DFT results

According to DFT-HSE06, the Vac_Zn^{0} defect (site 2 of 2) in monoclinic O4 Rb2 Zn3 (C2/c) (supercell size: 36 atoms) has a calculated largest energy gap near the Fermi level of 2.219 eV, a calculated gap between the highest occupied and lowest unoccupied levels of 0.297 eV, a total magnetization of the cell of 2 μ_B and a largest single-site spin moment (m_max) of 0.546 μ_B.
At the DFT-PBEsol level, the N_O defect (site 1 of 5) in monoclinic Ba1 Na1 O7 Sc1 Si2 (P21/m) (1/14 substitution) shows a calculated largest energy gap near the Fermi level of 3.611 eV and a calculated gap between the highest occupied and lowest unoccupied levels of 0.950 eV.
According to DFT-HSE06, Sr2PdO4 (Pbam) has a calculated largest energy gap near the Fermi level of 2.148 eV and a calculated gap between the highest occupied and lowest unoccupied levels of 2.148 eV.
According to DFT-PBEsol, a sheet of MgMn2O8 has a calculated largest energy gap near the Fermi level of 1.917 eV and a calculated gap between the highest occupied and lowest unoccupied levels of 1.917 eV.
At the DD-RSH-CAM level, the Se_Te^{0} defect (site 2 of 3) in monoclinic Hg1 Se3 Te3 Zn5 (Cm) (supercell size: 36 atoms) shows a calculated largest energy gap near the Fermi level of 1.762 eV and a calculated gap between the highest occupied and lowest unoccupied levels of 1.762 eV.
According to r2SCAN+rVV10, the Vac_As^{0} defect in rhombohedral As1 Cd1 N1 Th1 (R-3m) (supercell size: 32 atoms) (remark: doubtful: the moment doesn't fit the electron count, so bands are partly filled on this k-mesh) has a calculated largest energy gap near the Fermi level of 0.371 eV and a calculated gap between the highest occupied and lowest unoccupied levels of 0.000 eV.
According to DFT-HSE06, monoclinic Ge1 In2 O7 Si1 (Cm) has a calculated largest energy gap near the Fermi level of 4.290 eV and a calculated gap between the highest occupied and lowest unoccupied levels of 4.290 eV.
At the r2SCAN50 level, trigonal S2 Se8 Sn4 Zr1 (P3m1) shows a calculated largest energy gap near the Fermi level of 3.304 eV and a calculated gap between the highest occupied and lowest unoccupied levels of 3.304 eV.
According to DFT-HSE06, the In_Hg defect (site 1 of 2) in tetragonal Cu1 Ga1 Hg2 S4 (I-4) (1/8 substitution) has a calculated largest energy gap near the Fermi level of 0.903 eV and a calculated gap between the highest occupied and lowest unoccupied levels of 0.000 eV.
According to PBEsol+D3, the In_Ga defect (site 6 of 6) in orthorhombic Al1 As3 Ga6 P4 (Imm2) (1/12 substitution) has a calculated largest energy gap near the Fermi level of 1.241 eV and a calculated gap between the highest occupied and lowest unoccupied levels of 1.241 eV.
According to vdW-DF-cx+SOC, the B_Si defect (site 1 of 2) in keatite (silica) (1/12 substitution) has a calculated largest energy gap near the Fermi level of 5.325 eV and a calculated gap between the highest occupied and lowest unoccupied levels of 0.241 eV. When undoped SiO2 (amorphous, fused silica) is measured, the band gap is 9.0 eV (298 K).
At the DFT-HSE06 level, the P_O defect in rhombohedral lanthanum gallate (P doping level: 4.17%) shows a calculated largest energy gap near the Fermi level of 2.046 eV, a total magnetization of the cell of 1 μ_B and a largest single-site spin moment (m_max) of 0.375 μ_B. Experiment gives undoped LaGaO3 (orthorhombic perovskite, Pnma) a band gap of 4.4 eV.